First-principles data

## barium gallium niobium oxide Ba2GaNbO6 (Fm-3m, #225), +1.5% biaxial strain in the (111) plane
r²SCAN results
ε_s: 42.4

## zirconium zinc gallium germanide Zr3ZnGa3Ge2 (P-62m, #189)
GGA-PBEsol results
volume per atom: 17.0 Å³ per atom